First-principles data

At the a learned potential, on a structure that the potential relaxed and DFT didn't level, LiTlF2 (space group P21/m) shows a volume after relaxation with a machine-learning interatomic potential instead of DFT of 14.37 Å^3/atom, a ΔEf with both energy and relaxation from an ML potential instead of DFT of -2.395 eV per atom and a MLIP energy above competing phases (MLIP-relaxed structure, no DFT relaxation) of 66 meV atom⁻¹.

At the a learned potential, on a structure that the potential relaxed and DFT didn't level, Fe3Ba2As4 (space group Pmmm) shows a volume after relaxation with a machine-learning interatomic potential instead of DFT of 21.68 Å^3/atom, a ΔEf with both energy and relaxation from an ML potential instead of DFT of -0.600 eV per atom and a MLIP energy above competing phases (MLIP-relaxed structure, no DFT relaxation) of 80 meV atom⁻¹.

According to a learned potential, on a structure that the potential relaxed and DFT didn't, VFe3Mn2O8 (space group C2/m) has a volume after relaxation with a machine-learning interatomic potential instead of DFT of 10.80 Å^3/atom, a ΔEf with both energy and relaxation from an ML potential instead of DFT of -1.983 eV per atom and a MLIP energy above competing phases (MLIP-relaxed structure, no DFT relaxation) of 35 meV atom⁻¹.

At the a learned potential, on a structure that the potential relaxed and DFT didn't level, CaY2ZrO6 (space group R3) shows a volume after relaxation with a machine-learning interatomic potential instead of DFT of 13.82 Å^3/atom, a ΔEf with both energy and relaxation from an ML potential instead of DFT of -3.779 eV per atom and a MLIP energy above competing phases (MLIP-relaxed structure, no DFT relaxation) of 50 meV atom⁻¹.